| compound | space group | functional | net magnetization [μB/atom] |
|---|---|---|---|
| GaICl4 | C2 | rev-vdW-DF2 | 0.00 |